DFT results

| compound | space group | system | functional | remark | result |
|---|---|---|---|---|---|
| trigonal K₂O₃Te | P3̄ | antisite tellurium on the potassium sublattice (TeK), 1b position, fractional coordinates 0, 0, 0.5, optimal growth conditions for forming the defect | r²SCAN with HSE06 band edges | - | defect formation energy at mid-gap 2.11 eV |
| monoclinic F₂NaO₂V | P2₁ | sulfur dopant on a fluorine site (S_F), Wyck. 2a, frac. coords. 0.36 0.5 0.24 | r²SCAN with HSE06 band edges | further charges may be stable | transition level ε(+3/+2) measured from the VBM 2.08 eV; transition level ε(+3/+2) measured down from the CBM 1.78 eV; transition level ε(+2/+1) measured from the VBM 2.33 eV; transition level ε(+2/+1) measured down from the CBM 1.53 eV |